- Ca2WMoO8 (C2), +1% biaxial strain in the (010) plane: DFT (PBE) cell parameter a 11.56 Å, lattice parameter b 6.463 Å, unit-cell parameter c 5.021 Å, crystal density 4.710 g/cm3, average distance from each atom to its closest neighbor 1.914 Å, d_min(O–first shell) 1.760 Å
- ordered Zr0.5Ti0.5Si (Pmc21): DFT (PBE) (remark: doubtful: it includes the strain energy of another functional's geometry) E_f -0.82 eV/atom
- B2 CoFe (Pm-3m): DFT (PBEsol) c12 177.8 GPa, c44 143.7 GPa, max. atomic spin moment ms 2.714 Bohr magnetons, Poisson's ratio (Hill) 0.301, polycrystalline longitudinal elastic wave velocity vl 6.318 km s⁻¹, polycrystalline transverse sound velocity 3.370 km s⁻¹; vs expt.: ordered moment = 2.8 μB (for Fe, ordered alloy, approximate, neutron diffraction and magnetization)
- GeBiSb3Te7 (P3m1), +0.75% equibiaxial strain in (0001): rev-vdW-DF2 strain energy per atom 0.751 meV/atom, mean biaxial stress (tension positive) 0.512 GPa
- ordered Mg0.125Cd0.25Zn0.625Se (P3m1): DFT (PBE) computed lowest direct bandgap 0.879 eV
- Ag2ZnSiSe4 (I-4), +1% uniaxial strain along [100]: DFT (PBE) average volume per atom 24.9 Å^3/atom
- GeSi3 (P3m1), at 1 GPa: SevenNet-l3i5 (machine-learned potential) softest optical mode frequency at q = 0 (negative if unstable) 106.8 1/cm
- ordered Ga0.5Al0.5N (P3m1), under uniaxial strain of +2% in the [0001] direction: DFT (PBEsol) (remark: without LO-TO splitting) ω_max(Γ) 679 1/cm
- Ga3Fe (P42/mnm), at the lattice parameters of OsGa3: r2SCAN meta-GGA computed energy gap 0.72 eV
- AlGaNSb (R3m): rev-vdW-DF2 E_f -0.16 eV/atom
- Mo2W (Fmmm), +2% equibiaxial strain in (100): EAM (force field) average volume per atom 16.2 Å^3/atom
- ordered AlP0.375As0.625 (Pm), under uniaxial strain of -3.6% in the [001] direction: DFT (PBEsol) average volume per atom 21.5 Å^3/atom